With DFT-HSE06, we obtain for Te substituting for S (site 1 of 2) in Cu2CdSiS3Se (space group Cm) (1 in 12) a substitution energy E_sub of 1.1 eV.
Calculations on Si substituting for C (site 1 of 2) in Ti5C3P2 (space group R-3m) (1 in 12) with r²SCAN-L (remark: doubtful: it includes the strain energy of another functional's geometry) yield a substitution energy E_sub of 2.8 eV.
Calculations on substitutional La on the Y site (20-fold site) in monoclinic YCuAl2 intermetallic (space group C2/m, no. 12) (1 in 9) with DFT-PBEsol yield a substitution energy E_sub of 0.0 eV.
With DFT-HSE06, we obtain for substitutional Sb on the Ti site in δ′-Ti2N (1 in 20) (remark: doubtful: it includes the strain energy of another functional's geometry) a substitution energy E_sub of 4.7 eV.